Calculated properties

compound; space group; system; theory; remark; result
GaAl₃P₂Sb₂; Amm2; -; PET-MAD-S 1.6 (machine-learned potential); -; "shear modulus (Hill average) 35.73 GPa; Young's modulus (Hill average) 90.10 GPa; Poisson's ratio (Hill average) 0.261; Vickers hardness (empirical estimate) 5.396 GPa; longitudinal speed of sound in a polycrystal 5.357 km/s; transverse speed of sound in a polycrystal 3.047 km/s"
CoAuSn; I4/mmm; -; DFT-PBEsol; -; volume 16.7 Å³/atom
Ge6Se5Te; C2/m; at 4 GPa; DFT-HSE06; -; calculated band gap 0.00 eV
RhCu₇; P6̄m2; -; revTPSS; -; density of states within about 0.2 eV of the Fermi level 0.402 states/eV per atom
Mo₄SeTe₇; P3m1; (0001) biaxial strain, ε = -1.2%; r2SCAN+rVV10; doubtful: two programs disagree under rev-vdW-DF2; hole mass (harmonic mean over directions) 1.964 m_e
Cr₄CP₃; C2; external pressure of 8 GPa; DFT-r2SCAN; -; "longest distance from Cr to its first shell of neighbours 2.437 Å; change in volume -5.238 %"
Y₂CoMoO₆; R3̄; -; DFT-PBEsol; not the ground state; "density 6.357 g/cm³; mean distance to the nearest neighbour 2.034 Å; lattice constant a 5.591 Å; lattice constant c 12.41 Å; mean distance from the Mo site to its 6 nearest neighbours 1.986 Å"
CaPS3; R-3; +4.5% uniaxial strain along [1-100], other dimensions held; PET-OMat-S+D3(BJ) (machine-learned potential); -; "energy relative to the unstrained cell 9.592 meV/atom; uniaxial stress, positive in tension 2.926 GPa"